DFT results

[r²SCAN+rVV10] ordered Mo₀.₅W₀.₅SeTe (P3m1, trigonal): formation energy = -0.41 eV/atom
[WC] Li₃Ga (Fm3̄m, cubic): formation energy = -0.20 eV/atom
[optB88-vdW] Y₄S (R3̄m, rhombohedral): formation energy = -0.86 eV/atom
[r²SCAN+D3(BJ)-ATM] ordered Zr₂Ge₀.₅Si₀.₅ (I422, tetragonal): formation energy = -0.85 eV/atom
[r2SCAN] Li₂MgCdBiSb (Pmm2, orthorhombic): formation energy = -0.51 eV/atom
[LDA] KClF2 (R-3m) (remark: doubtful: it includes the strain energy of another functional's geometry): formation energy = -1.90 eV/atom
[PBEsol] IrCo4 (I4/m): formation energy = 0.05 eV/atom
[RPA@r²SCAN] KBO₂ (potassium metaborate) (I4̄2d, tetragonal): formation energy = -2.29 eV/atom; vs experiment: KBO2 (R-3c): formation enthalpy = -981.6 kJ/mol (298.15 K)